formula; space group; functional; result
InIr2Y5; I4/mcm; r2SCAN; "volume magnetization μ0M 0.027 T; DOS spin polarization at EF 11 %"
Fr2PoBr4Cl2; I4/mmm; r2SCAN+rVV10; "minimum Po–Cl interatomic distance 2.62 angstrom; minimum Po–Br interatomic distance 2.77 angstrom; minimum Fr–Cl interatomic distance 3.85 angstrom"
Ag2Te; P212121; r2SCAN; "CIELAB lightness L* 73; CIELAB a* 2; CIE 1976 b* coordinate 2; CIELAB chroma C* 3"
Mo2ScYC3; Cm; r2SCAN; K0 170 GPa
TaAc2NaS6; R-3; r2SCAN+rVV10; "Vzz at the Ta nucleus 2.74 ×10²¹ V/m²; tantalum electric field gradient (EFG) asymmetry parameter 0.00; magnitude of the Ta quadrupole coupling constant 210 MHz; highest Ta NQR frequency 45.0 MHz; Vzz at the S nucleus 2.66 ×10²¹ V/m²; sulfur electric field gradient (EFG) asymmetry parameter 0.92"
HfAs2; I4/mcm; r2SCAN; "ωp 2.97 eV; vF,rms 6.94 ×10⁵ m/s; ρ·λ 39.1 ×10⁻¹⁶ Ω m²; ωp,min 2.68 eV; ωp,max 3.47 eV; resistivity scaling figure of merit ρλ for the best axis 29.0 ×10⁻¹⁶ Ω m²"
Rh10BP4; R-3m; r2SCAN; "real relative permittivity (n² − k²) at 633 nm -2.9; imaginary part of the dielectric constant at a wavelength of 633 nm 13"
CuCo(PO4)2; P21/m; r2SCAN+U; "convex hull distance ΔE_hull 105 meV atom⁻¹; theoretical density 3.64 g/cc"
TaCrBa2S6; Fm-3m; r2SCAN; net spin moment 0.00 μ_B/atom
GaAuV2; P4/nmm; r2SCAN; "interband ε2 at 3 eV 21; interband ε2 at 5 eV 8.9"
InHg2KS4; I222; r2SCAN+rVV10; "stiffness coefficient c11 85.6 GPa; stiffness coefficient c12 23.7 GPa; stiffness coefficient c13 18.1 GPa; stiffness coefficient c22 36.3 GPa; stiffness coefficient c23 16.2 GPa; stiffness coefficient c33 26.4 GPa"
Sn3CaSe4; Pm; r2SCAN+rVV10; "number of 5s electrons per tin atom in filled states 1.8; centroid of the occupied Sn 5s PDOS (E_VBM = 0) -6.23 eV; number of 5p electrons per tin atom in filled states 1.8; number of 4p electrons per selenium atom in filled states 4.7; centroid of the occupied Se 4p PDOS (E_VBM = 0) -3.24 eV"
MgSr2BaBr8; P2/m; r2SCAN+rVV10; energy offset between the first and second valence bands 0.06 eV
YAt2Br; C2/m; r2SCAN+rVV10; "number of 4d electrons per yttrium atom in filled states 1.7; number of 6p electrons per astatine atom in filled states 5.3; centroid of the occupied At 6p PDOS (E_VBM = 0) -1.54 eV; number of 4p electrons per bromine atom in filled states 5.4; centroid of the occupied Br 4p PDOS (E_VBM = 0) -2.84 eV"
RuCs2Cl4F2; I4/mmm; r2SCAN+rVV10; "average QTAIM atomic volume of Cs 36.4 Å3; average QTAIM atomic volume of Ru 11.7 Å3; average QTAIM atomic volume of Cl 30.0 Å3; average QTAIM atomic volume of F 17.6 Å3"
BiCuO5As; P-1; r2SCAN; "bandgap pressure coefficient αP -83.5 meV/GPa; computed slope of Eg versus the natural logarithm of volume 3.41 eV; computed direct band gap deformation potential ∂Eg,dir/∂ln V 3.86 eV; d(log moment)/d(log volume) 0.00; bulk modulus 40.8 GPa"